Computed values

Q: What does ωB97M-V//ωB97X-D3(BJ) give for the gas-phase dissociative electron attachment e⁻ + EtC≡CEt → CH3CHCCCH2CH3 + H⁻ (parent molecule: 3-hexyne) (remark: not checked against measurements)?
A: The thermochemical reaction threshold ΔE(0 K) is 2.93 eV.